## c-In2O3, Ca replacing In, charge +1, spin 1, on the In site with 6 O at a mean 2.18 Å, about Ci symmetry, nucleus: In with 5 O at 2.08 to 2.21 Å, 2.55 Å from the atom with the most spin, mean of 2 alike
r2SCAN on HSE06 geometries results
remark: a lower, rearranged state exists
quadrupole coupling eQVzz/h of ¹¹⁵In: 101 MHz
net spin on the atom (in its Voronoi cell): -0.006 electrons

## InGaZnO4 (indium gallium zinc oxide) [P2/m], Mn replacing Ga, Ga and Zn ordered in rows, charge +2, spin 1, about Cs symmetry, nucleus: In with 6 O at 2.13 to 2.28 Å, 3.61 Å from the atom with the most spin, mean of 2 alike
r2SCAN on HSE06 geometries results
remark: the sign means little, as η is near 1
quadrupole coupling eQVzz/h of ¹¹⁵In: 153 MHz